Simulation summary

Within SCAN, Ti2Ru in P-3m1 is found to have a computed E_gap of 0.00 eV. Mg2VN3 in C2/c (on the lattice of Mg2TaN3) was studied in HSE, where its computed lowest direct band-gap energy E_dir equals 1.782 eV. Within GGA-PBEsol, tetragonal NaLiIn₂Te₄ in I4̄, no. 82 (sheared by +4.5% between the [001] and [100] axes) is found to have a total (electronic + ionic) dielectric constant of 9.7. Within GGA-PBEsol, monoclinic K₂CdThTe₃S in Pm, no. 6 is found to have a v_t (polycrystal) of 1.521 km/s and a Θ_D (elastic) of 154.2 K.